Calculated properties

compound; space group; system; theory; remark; result; observed
Nb6SbAl; Pm-3; -; r²SCAN+D3(BJ)+SOC; -; formation energy from the elements -0.3 eV atom⁻¹; -
wurtzite MgTe; -; +4.5% [11-20]/[0001] shear strain; PBEsol; -; "wavenumber of the lowest-lying optical phonon at the Brillouin zone centre (negative if imaginary) 36.34 cm^-1; Tr(κ_L)/3 at 300 K 7.835 W/m-K; κ_L (⊥ c, 300 K) 7.589 W/m-K; c-axis phonon thermal conductivity κ_ph at T = 300 K 8.327 W/m-K; isotropic average of the lattice thermal conductivity tensor at 300 K in the absence of isotopic disorder 8.053 W/m-K"; -
orthorhombic CsCoS2; Immm, orthorhombic; uniaxially strained by -1.2% along [001]; r2SCAN; without LO-TO splitting; highest optical phonon frequency at Γ 395 cm^-1; -
trigonal SrAg2Se2; P-3m1, trigonal; -; optB88-vdW; -; electron effective mass m* 0.10 m_0; -
orthorhombic NiB; Pnma, orthorhombic; -; SevenNet-0 (machine-learned potential); -; wavenumber of the lowest-lying optical phonon at the Brillouin zone centre (negative if imaginary) 93.06 cm^-1; -
triclinic ordered CdS0.2Te0.4Se0.4; P1, triclinic; -; BEEF-vdW; -; electron effective mass m* 0.06 m_0; -
coesite (SiO2); -; -; HSE06+BSE; -; "binding energy E_bind of the lowest momentum-direct exciton 1.016 eV; BSE refractive index at 589 nm 1.642"; "refractive index = 1.596 (coesite, at 589 nm, mean index); SiO2 (α-quartz, P3121): exciton binding energy = 0.6 eV (single crystal, approximate, absorption edge minus first exciton peak)"
MgTlInSnS4; I222; -; r2SCAN; -; V/N 25 Å^3/atom; -
Na2TiWN4; I-4; -; MACE-MPA-0 (machine-learned potential); -; "elastic stiffness constant C44 40.92 GPa; highest Γ-point phonon frequency of the simulation cell 903.0 cm^-1; polycrystalline Poisson's ratio ν (Hill average) 0.264; longitudinal wave velocity of the polycrystalline aggregate 4.470 km/s; polycrystalline shear wave velocity 2.532 km/s; elastic-constant Debye temperature T_D 339.7 K"; -
tetragonal ordered Mg0.25Cd0.25Zn0.5S; P-42m, tetragonal; (001)-plane biaxial strain: -2%; mBEEF; -; theoretical min. direct gap 2.877 eV; -
rhombohedral ordered Ba0.5Sr0.5Te; R-3m, rhombohedral; uniaxially strained by +3% along [11-20]; RS-DDH; -; theoretical min. direct gap 3.201 eV; -
orthorhombic MoC; Cmcm, orthorhombic; 12 GPa; PBEsol+DMFT; -; "maximum long-time d-shell magnetic moment in the paramagnetic phase 0.083 μ_B; largest unscreened (instantaneous) d-shell local moment 1.716 μ_B; mass enhancement m*/m 1.073"; -